Simulation summary

At the HSE level, the (100) surface of Zn4Te3Se (P-43m) (ending in half a plane of Zn over TeSe, from the bulk band edges) shows a conduction band minimum below the vacuum level of 3.4 eV.

According to r2SCAN+rVV10 with HSE06 band edges, a scandium interstitial in ScInSe2 (R3m, #160) (in the growth regime where the defect forms most readily) (remark: further charges may be stable) has a defect formation energy of the +3 charge state for E_F at the valence band edge of 2.61 eV, a defect formation energy of the +2 charge state for E_F at the valence band edge of 2.56 eV, a defect formation energy of the +1 charge state for E_F at the valence band edge of 2.02 eV and a defect formation energy of the 0 charge state for E_F at the valence band edge of 2.42 eV.

According to r2SCAN+rVV10, hafnium disulfide (P-3m1, #164) has an exfoliation energy of 18.0 meV Å⁻², an exfoliation energy E_exf of 68 meV/atom and an ionization potential (IP) of the isolated layer of 6.70 eV.

At the r2SCAN+rVV10 level, the UP2S7 (111) surface (Fddd, #70) (terminated by 2 S over S, from the bulk band edges) shows a conduction band minimum below the vacuum level of 5.4 eV.